DFT results

With TASK, we obtain for V_Mo near the a-SiO₂/1L-MoS₂ interface (3.1 Å into the monolayer MoS2 from interface 1, at a site bonded to 6 S) (remark: one site in one model; shallow levels aren't counted; includes a wider rearrangement of the stack; the carrier is trapped on other atoms nearby; a broken-symmetry spin state) a charge state of lowest formation energy for E_F at the MoS₂ monolayer VBM of 0.00 e and an energetically favored charge state for a Fermi energy at the bottom of the conduction band of single-layer MoS₂ of -2 e.